crystal, space group, case, method, remark, result
lanthanum vanadate (LaVO4), "I41/a, tetragonal", "(001) slab, 8.9 Å thin film", LDA, doubtful: it includes the strain energy of another functional's geometry, surface energy σ 0.87 J/m²
YMn2O6, P-31m, -, MGGAC, -, density of states within about 0.4 eV of the Fermi energy 0.424 states/eV per atom; spin polarisation near the Fermi level 97.78 %; maximum site-projected spin moment 2.666 μ_B
Co3CuAl3, "R3m, rhombohedral", -, SevenNet-0 (machine-learned potential), -, heat of formation -0.12 eV per atom
BaRhO6I, P312, "neutral Rh interstitial, 27-atom cell", PBEsol+SOC, -, net μ_spin per cell 0.989 μ_B; maximum site-projected spin moment 0.387 μ_B; maximum on-site orbital magnetic moment (absolute value) 0.017 μ_B
InGa3Se4, -, "neutral Ga vacancy (site 1 of 3) in a sheet, 32-atom cell", r2SCAN, doubtful, vacuum work function 5.89 eV
La2Pd2Si3Ge, "Amm2, orthorhombic", -, PBEsol, -, density of states within about 0.4 eV of the Fermi energy 0.392 states/eV per atom; ΔH_mix relative to LaPdGe2 (Cmcm) and LaPdSi2 (Cmcm) -10.98 meV per atom
MgYAu4Zn2, "R-3m, rhombohedral", "(11-20) slab, 6.7 Å thin film", MACE-MPA-0 (machine-learned potential), -, surface energy σ 0.80 J/m²
Ba4SnP, "P4/mmm, tetragonal", -, MACE-MPA-0 (machine-learned potential), -, polycrystalline shear modulus in the Voigt-Reuss-Hill approximation 8.79 GPa; Hill Young's modulus EH 23.62 GPa; elastic tensor component C11 40.99 GPa; elastic tensor component C12 25.11 GPa; elastic tensor component C13 12.03 GPa; elastic tensor component C33 46.74 GPa
Hf5NbIn2, "I4/mmm, tetragonal", "(100) slab, 10.8 Å thin film", SG4, -, density of states within about 0.2 eV of the Fermi energy 1.061 states/eV per atom
SrPd5Bi2, -, "(001) film, about 12 Å thick (on the ordered crystal's own axes), with Sb for the outermost Bi", PBEsol, -, average nearest-neighbor distance ⟨dNN⟩ 2.713 angstrom; thickness excluding van der Waals radii 10.83 angstrom; distance from a substituted site to the nearest host atom in the film 2.568 angstrom
ScAuSn, "P-62m, hexagonal", -, optB88-vdW, doubtful: it includes the strain energy of another functional's geometry, heat of formation -0.53 eV per atom
BaMg2Te3, "Immm, orthorhombic", -, PBEsol, -, mean atomic volume 32.2 Å³ per atom
Cs4ZnAs2, "R-3m, rhombohedral", "(11-20) slab, 9.2 Å thin film", r²SCAN+SOC, doubtful: it includes the strain energy of another functional's geometry, surface energy σ 0.25 J/m²
La4Pt, "I4/m, tetragonal", "neutral carbon interstitial, 25-atom host supercell", HISS, -, density of states within about 0.4 eV of the Fermi energy 0.932 states/eV per atom
Nb2Mo, I4/mmm, "(001) surface, 4.9 Å film", MS-B86bl, doubtful: it includes the strain energy of another functional's geometry, surface energy σ 2.55 J/m²
SrPd6Sb4, P-6m2, "neutral Pd-on-Sb antisite (9-fold site), 33-atom cell, from the pure elements", LAK, doubtful: it includes the strain energy of another functional's geometry, ΔEf 1.33 eV